{"compound": "In4GaBi5", "space_group": "R3m, #160", "system": "at the lattice parameters of In4GaSb5", "method": "LDA", "remark": "doubtful", "density of states within about 0.2 eV of the Fermi energy [states/eV per atom]": 0.096}
{"compound": "cobalt aluminide", "space_group": "R-3m, #166", "method": "PBE", "density of states within about 0.2 eV of the Fermi energy [states/eV per atom]": 0.855, "average Fermi velocity [10⁵ m/s]": 3.540, "degree of spin polarisation around EF [%]": -34.66, "largest local spin magnetic moment μ_spin [Bohr magnetons]": 0.729}
{"compound": "VNb2CN2", "space_group": "P-6m2, #187", "method": "SCAN", "density of states within about 0.2 eV of the Fermi energy [states/eV per atom]": 0.400}
{"compound": "NbMoCr2N2", "space_group": "P4mm, #99", "method": "r²SCAN", "remark": "doubtful: the average over energy may be far from the value at the Fermi level itself, and can even change the other way", "density of states within about 0.2 eV of the Fermi energy [states/eV per atom]": 0.386}